DFT results

BeAgAuGeO4 in No. 82
functional: HISS+SOC
remark: doubtful: the cell and its end members may not have kept one structure
energy of mixing from BeAg2GeO4 and BeAu2GeO4 in the I-4 structure: -3.819 meV/atom